First-principles data

We ran r²SCAN on La₂MgPd₂(100) surface (P4/mbm, #127) and found that its surface energy is 0.96 J/m².